1. PdXe35 (P-6m2), (11-20) surface: r²SCAN+rVV10 (remark: perhaps lowered by a distortion) surface energy per unit area 0.04 J/m2
2. HfZr2TiC2N2 (No. 65), (021) surface plane: PBEsol surface energy per unit area 1.70 J/m2
3. V6NiGe (Pm-3), (221) surface: PBEsol surface energy per unit area 2.82 J/m2
4. Li4Cr5F30 (No. 2), (1-10) surface plane: r²SCAN+U+rVV10 surface energy per unit area 0.22 J/m2
5. Sr2ScGaSiO3 (No. 129), (001) surface plane: r²SCAN+rVV10 surface energy per unit area 1.04 J/m2
6. MnAs (P63/mmc), (10-10) surface: r2SCAN surface energy per unit area 0.78 J/m2
7. CaFe2O4-type BaGd2O4, (001) surface plane: r2SCAN surface energy per unit area 0.85 J/m2
8. LiPd2ScTe2 (No. 122), (101) surface plane: r²SCAN+rVV10 surface energy per unit area 0.92 J/m2
9. La23TcO25(O2)11F (No. 6), (010) surface plane: r2SCAN surface energy per unit area 0.99 J/m2
10. Cs2CaCl4 (Pnma), (101) surface: r2SCAN (remark: perhaps lowered by a distortion) surface energy per unit area 0.14 J/m2
11. BaCoGa6 (No. 123), (001) surface plane: r2SCAN surface energy per unit area 0.92 J/m2
12. GaTe (No. 36), (011) surface plane: r²SCAN+D4 (remark: perhaps lowered by a distortion) surface energy per unit area 0.38 J/m2